Calculated properties

compound, space group, case, method, q_Bader(V) [e], local magnetic moment on V [μB], relaxation volume [Å³], nearest V–N separation [Å], nearest V–Mo separation [Å]
orthorhombic molybdenum nitride MoN, #62, vanadium-for-Mo substitution, r²SCAN, 1.54, 0, -2.7, 2.07, 2.57